compound & space group & theory & remark & mixing energy relative to Cr and Mo in the Im-3m structure [meV per atom] \\
\hline
Cr3Mo & Fm-3m & GGA-PBE & doubtful & 58.74 \\
MoCr & Pm-3m, cubic & r²SCAN & doubtful: it includes the strain energy of another functional's geometry & 53.87 \\